Task: estimate the transition-state theory on rev-vdW-DF2//r2SCAN+rVV10 result for the reaction O-AlMe2* + H2O → O-AlMe(OH)* + CH4 (co-reactant's ligand exchange; following O-H* + AlMe3 → O-AlMe2* + CH4; the grafted Al is bonded to one O and one OH of the surface) on monoclinic HfO2(-111) bearing 2.3 terminal OH and 2.3 bridging OH per nm² (hydroxylated) (1.31 nm² cell) (remark: r2SCAN+rVV10 missed its lab check on barriers; a higher saddle may lie on the way; the barrier may be largely the molecule's release from another site).
Answer: log10 of the gas-surface reaction rate per available site (s⁻¹) at a reactant partial pressure of 1 Torr and 400 °C 4.7, log10 surface reaction rate constant (s⁻¹, from the adsorbed state, 100 °C) 1.7, log10 surface reaction rate constant (s⁻¹, from the adsorbed state, 200 °C) 4.1, log10 surface reaction rate constant (s⁻¹, from the adsorbed state, 300 °C) 5.7 and log10 surface reaction rate constant (s⁻¹, from the adsorbed state, 400 °C) 6.8